Computed values

We ran CCSD(T)//ωB97X-D3(BJ) on the gas-phase dissociative ionization e⁻ + SnMe3(iPr) → SnMe3 + iPr⁺ + 2 e⁻ (remark: not checked against measurements) and found that its thermochemical threshold energy at 0 K is 10.16 eV.

When the gas-phase dissociative electron attachment e⁻ + B(NH2)(NHtBu)2 → B(NHtBu)2⁻ + NH2 is calculated with B2GP-PLYP-D3(BJ)//ωB97X-D3(BJ) (remark: not checked against measurements), the thermochemical threshold energy at 0 K is 4.98 eV.

When the gas-phase ion-pair formation e⁻ + PhCF3 → C7H4F3⁺ (SMILES FC(F)(F)c1[c]cccc1) + H⁻ + e⁻ (parent molecule: trifluoromethylbenzene) is calculated with CCSD(T)//ωB97X-D3(BJ) (remark: not checked against measurements), the thermochemical threshold energy at 0 K is 12.93 eV.

We ran PBE0-D3(BJ)//ωB97X-D3(BJ) on the gas-phase ion-pair formation e⁻ + Pd(OH)(Me-amd) → Pd(Me-amd)⁺ + OH⁻ + e⁻ (Me-amd: N,N'-dimethylacetamidinato) (remark: not checked against measurements) and found that its thermochemical threshold energy at 0 K is 7.89 eV.

We ran B2GP-PLYP-D3(BJ)//ωB97X-D3(BJ) on the gas-phase ion-pair formation e⁻ + Ni(vtms)(CO)3 → Ni(CO)3⁻ + SiMe3(vinyl)⁺ + e⁻ (vtms: vinyltrimethylsilane) (remark: not checked against measurements; the double hybrid and the other functionals disagree; spin-contaminated) and found that its thermochemical threshold energy at 0 K is 9.56 eV.

When the gas-phase dissociative electron attachment e⁻ + TeMe(NEt2) → TeMe⁻ + NEt2 is calculated with ωB97M-V//ωB97X-D3(BJ) (remark: not checked against measurements), the thermochemical threshold energy at 0 K is 0.01 eV.

We ran PBE0-D3(BJ)//ωB97X-D3(BJ) on the gas-phase ion-pair formation e⁻ + GeH(NMe2)2 → GeH(NMe2)⁻ + NMe2⁺ (rearranged) + e⁻ (remark: not checked against measurements) and found that its thermochemical threshold energy at 0 K is 6.84 eV.

When the gas-phase dissociative ionization e⁻ + LaCl2(NHtBu) → LaCl(NHtBu)⁺ + Cl + 2 e⁻ is calculated with PBE0-D3(BJ)//ωB97X-D3(BJ) (remark: not checked against measurements), the thermochemical threshold energy at 0 K is 10.34 eV.